DFT results

With PBEsol+DMFT, we obtain for Ir₃Ru (space group Imm2) a largest long-lived d-shell local moment in the paramagnetic state of 0.135 μ_B, a maximum equal-time d-shell moment of 1.578 μ_B and a mass enhancement factor of 1.059.
With PBEsol+DMFT, we obtain for Mn2CoGe (space group F-43m) (+4.5% shear strain between [110] and [001]) a largest long-lived d-shell local moment in the paramagnetic state of 3.324 μ_B and a maximum equal-time d-shell moment of 3.527 μ_B.
With PBEsol+DMFT, we obtain for Ta₃MoO₆ (space group R3) (cell parameters taken from V₃MoO₆) a largest long-lived d-shell local moment in the paramagnetic state of 0.211 μ_B, a maximum equal-time d-shell moment of 1.573 μ_B and a mass enhancement factor of 1.074.
With PBEsol+DMFT, we obtain for TaMoCSe2 (space group P3m1) a largest long-lived d-shell local moment in the paramagnetic state of 0.101 μ_B, a maximum equal-time d-shell moment of 1.754 μ_B and a mass enhancement factor of 1.073.